Simulation summary

Task: estimate the HSE06 hybrid DFT result for Ag2CaMg2 (No. 139) (biaxially strained by +2% in the (100) plane).
Answer: V/N 24 Å³ per atom